{"formula": "Mg2TeF2", "sg": "I4/mmm", "xc": "DFT (LDA)", "density of states within about 0.2 eV of the Fermi energy [states/eV per atom]": 0.124}
{"formula": "GeSb2Se2Te2", "sg": "R-3m", "case": "+2% biaxial strain in the (10-10) plane", "xc": "DFT-r2SCAN", "density of states within about 0.2 eV of the Fermi energy [states/eV per atom]": 0.116, "energy difference ΔE with respect to the unstrained lattice [meV atom⁻¹]": 5.827, "mean in-plane stress σ∥ (positive = tensile) [GPa]": 1.625}
{"formula": "ScSi2NbO8", "sg": "I-4", "xc": "DFT-r2SCAN", "ΔEf [eV/atom]": -3.09}
{"formula": "AgBaPO4", "sg": "I-4", "xc": "DFT-HSE06", "calculated band-gap energy [eV]": 4.10}
{"formula": "InZn3ScO6", "sg": "R3m", "case": "at 2 GPa", "xc": "DFT-PBEsol", "ε(0)": 12.5}
{"formula": "Ni2PdCo", "sg": "P4/mmm", "xc": "DFT-HSE06", "remark": "doubtful: it relaxed to a cell whose proportions differ from the given one's by over 8%", "calculated band-gap energy [eV]": 0.00}
{"formula": "Sc3CdN", "sg": "Pm-3m", "xc": "BLYP", "remark": "without LO-TO splitting", "highest phonon wavenumber at q = 0 (without LO–TO splitting) [cm-1]": 397}
{"formula": "NbBiSr2O6", "sg": "C2/m", "xc": "DFT-HSE06", "calculated minimum vertical band gap [eV]": 3.134}
{"formula": "Mg3CaSe4", "sg": "Cm", "xc": "DFT-r2SCAN", "mean Mg–neighbor distance (4 nearest neighbors) [Å]": 2.602, "mean Ca–neighbor distance (4 nearest neighbors) [Å]": 2.775}
{"formula": "ilmenite-type ZnSiO3", "xc": "r2SCAN-L", "ΔEf [eV/atom]": -2.25, "lab value": "ZnSiO3 (phase not stated): formation enthalpy -1260 kJ/mol (298 K)"}
{"formula": "NiGeO3", "sg": "R-3", "xc": "PBEsol+DMFT", "largest screened d-shell local moment in the paramagnetic phase [Bohr magnetons]": 1.883, "largest instantaneous d-electron local moment [Bohr magnetons]": 1.915}
{"formula": "NiAs-type MgSe", "case": "biaxial ε∥ = +1.5%, (0001) plane", "xc": "AM05", "energy difference ΔE with respect to the unstrained lattice [meV atom⁻¹]": 4.043, "mean in-plane stress σ∥ (positive = tensile) [GPa]": 2.038}
{"formula": "B1 AlAs", "xc": "DFT-r2SCAN", "mass per unit volume [g/cm³]": 4.653, "mean nearest-neighbour (NN) spacing [Å]": 2.630, "length of lattice vector a [Å]": 5.259, "shortest Al nearest-neighbor distance [Å]": 2.630, "lab value": "AlAs (zincblende, F-43m): density 3.76 g/cm³ (calculated from lattice parameter)"}
{"formula": "Ba4TeS3", "sg": "Pm-3m", "xc": "DFT-r2SCAN", "highest phonon frequency at q = 0 for the cell used in the calculation [cm-1]": 152.4, "enthalpy of mixing ΔH_mix from the Fm-3m end members BaTe and BaS [meV atom⁻¹]": 76.68}
{"formula": "MoFr2OCl5", "sg": "I4mm", "xc": "DFT-PBEsol", "magnetic moment [μ_B/atom]": 0.11}
{"formula": "SnGeTe2", "sg": "Pm", "xc": "r2SCAN+rVV10", "calculated band-gap energy [eV]": 0.00}